Computed values

At the LDA level, Nb₂Ru₅Co (Pmmm) shows a calculated bandgap of 0.00 eV.
According to HSE06, SnC2O4 (C2/c) has a calculated bandgap of 3.73 eV.
According to SCAN+rVV10, Y₄CGe₂ (I4/mmm) has a calculated bandgap of 0.00 eV.
At the r2SCAN level, YZnGa (Imm2) shows a calculated bandgap of 0.00 eV.
According to HSE06, Cr₂TiW₂N₅ (P3m1) (+2% biaxial strain in the (0001) plane, other dimensions held) (remark: doubtful) has a calculated bandgap of 0.00 eV.
According to r2SCAN, Au₂Al₂C₃ (R3m) (at 3 GPa) has a calculated bandgap of 0.00 eV.
According to vdW-DF2, ScBiS₃ (R3c) (+2% biaxial strain in the (0001) plane, other dimensions held) has a calculated bandgap of 1.66 eV.
According to TPSS, TaSiC₂ (Pmm2) has a calculated bandgap of 0.00 eV.
At the HSE06+D3(BJ) level, C10H11NTe (P-1) shows a calculated bandgap of 3.75 eV.
At the r2SCAN level, AlSiTe3 (C2/m) shows a calculated bandgap of 1.43 eV.
According to LDA, C₆H₁₈Cr₂N₁₂ (R3̄) has a calculated bandgap of 1.45 eV.
At the evGW0@r2SCAN level, Al₆NP₄As (P3m1) shows a calculated bandgap of 1.36 eV.
At the r2SCAN level, MgFeCu₂N (P4/mmm) shows a calculated bandgap of 0.00 eV.
At the BLYP level, SrAg₂SnS₄ (I222) (-1.6% uniaxial strain along [010]) shows a calculated bandgap of 0.43 eV.
According to r2SCAN, CuGe₂As₃ (Cc) (at 1 GPa) has a calculated bandgap of 0.00 eV.
According to PBEsol+DMFT, ZrMn₂Pd₉ (P4/mmm) has a calculated bandgap of 0.00 eV.